Calculated properties

1. La3AuAl3 (C2/m), neutral vacant lanthanum site (next to 6 Al, 2 Au and 3 La), simulation box of 42 atoms: r2SCAN density of states within about 0.4 eV of the Fermi level 0.631 states/eV per atom
2. orthorhombic AgCNS (Pnnm), V substituting for Ag, 1 in 8: r2SCAN (remark: doubtful: it includes the strain energy of another functional's geometry) substitution energy -0.13 eV
3. MgCuAs (P63mc): HSEsol calculated smallest direct gap 0.394 eV
4. SrMgLaIn, (110) film, thickness t ≈ 14 Å: PBEsol density of states within about 0.2 eV of the Fermi level 0.977 states/eV per atom
5. MgCo6Zn6 (C2/m), rhodium on the cobalt site (site 1 of 2), 1 of 12 replaced: PBEsol lattice constant a 9.601 Å, lattice constant b 8.440 Å, lattice constant c 4.802 Å, mean distance from the doped site to its 10 nearest neighbours 2.541 Å, change in volume per atom 1.519 %
6. Hg2Zn3S4Se (Cm), (010) face, 3.9 Å slab: vdW-DF-cx ionization potential 5.72 eV
7. Rh2Ga5 (C2/c): HSE06 calculated band gap 0.00 eV
8. In4GaP5 (I-4m2), (100) face, 4.1 Å slab: HSEsol ionization potential 5.84 eV